DFT results

| Crystal | Space group | Theory | Calculated density [g/cm3] | Formation energy ΔE$_{cp}$ relative to the most competing phases [meV atom⁻¹] | Cohesive energy of the solid [eV/atom] |
|---|---|---|---|---|---|
| BiAgP$_{2}$Se$_{6}$ | R-3, no. 148 | r²SCAN+rVV10 | 5.52 | -17 | 3.14 |
| CuY$_{2}$LiSe$_{4}$ | R3m, no. 160 | r2SCAN meta-GGA | 5.05 | 13 | 4.67 |